DFT results

gaseous BCl2(NSi2H6), name: dichloro(disilylamino)borane / PBE0-D3(BJ)//ωB97X-D3(BJ) / ionisation energy (vertical) 10.17 eV
gaseous RuF2, name: ruthenium difluoride / r²SCAN-D4//ωB97X-D3(BJ) (remark: not checked against measurements) / ionisation energy (vertical) 10.35 eV / IP_ad 10.21 eV / vertical electron affinity (VEA) 1.82 eV / AEA 1.88 eV / VDE (anion) 2.00 eV
gaseous Lu(OH)2, name: dihydroxolutetium / CCSD(T)//ωB97X-D3(BJ) (remark: not checked against measurements) / ionisation energy (vertical) 6.08 eV / IP_ad 6.07 eV / vertical electron affinity (VEA) 0.93 eV / AEA 1.05 eV / VDE (anion) 1.01 eV
gaseous BH2(OEt), name: ethoxyborane / CCSD(T)//ωB97X-D3(BJ) (remark: not checked against measurements) / ionisation energy (vertical) 11.38 eV / IP_ad 10.33 eV
gaseous ReO3Br, name: bromotrioxorhenium / r²SCAN-D4//ωB97X-D3(BJ) (remark: not checked against measurements) / ionisation energy (vertical) 11.59 eV / IP_ad 11.59 eV / vertical electron affinity (VEA) 1.35 eV / AEA 1.82 eV / VDE (anion) 2.37 eV
gaseous AlMe2(NHMe), name: dimethyl(methylamido)aluminium / B2GP-PLYP-D3(BJ)//ωB97X-D3(BJ) / ionisation energy (vertical) 8.74 eV
gaseous Mo(CO)4(PMe3), name: tetracarbonyl(trimethylphosphine)molybdenum / r²SCAN-D4//ωB97X-D3(BJ) (remark: not checked against measurements) / ionisation energy (vertical) 7.63 eV / IP_ad 7.40 eV / vertical electron affinity (VEA) 1.29 eV / AEA 1.55 eV / VDE (anion) 1.75 eV
gaseous Al(iBu)3, name: triisobutylaluminium (TIBA) / B2GP-PLYP-D3(BJ)//ωB97X-D3(BJ) / ionisation energy (vertical) 8.69 eV / IP_ad 7.90 eV
gaseous Ti(iPr)(OMe)3, name: isopropyltrimethoxotitanium / B2GP-PLYP-D3(BJ)//ωB97X-D3(BJ) (remark: not checked against measurements) / ionisation energy (vertical) 8.00 eV / IP_ad 7.17 eV / AEA 0.08 eV / VDE (anion) 0.87 eV
gaseous Ru(PhEt)(cod), name: (1,5-cyclooctadiene)(ethylbenzene)ruthenium / B2GP-PLYP-D3(BJ)//ωB97X-D3(BJ) (remark: not checked against measurements) / ionisation energy (vertical) 6.98 eV / IP_ad 6.41 eV
gaseous AlH(tBu), name: (tert-butyl)hydridoaluminium / r²SCAN-D4//ωB97X-D3(BJ) (remark: not checked against measurements) / ionisation energy (vertical) 7.12 eV / vertical electron affinity (VEA) 0.62 eV / AEA 0.98 eV / VDE (anion) 1.20 eV
gaseous RuH2(PF3)2, name: dihydridobis(trifluorophosphine)ruthenium / PBE0-D3(BJ)//ωB97X-D3(BJ) (remark: not checked against measurements) / ionisation energy (vertical) 8.95 eV / adiabatic ionization energy (rearranged cation) 8.17 eV / vertical electron affinity (VEA) 1.04 eV / AEA 2.02 eV / VDE (anion) 4.12 eV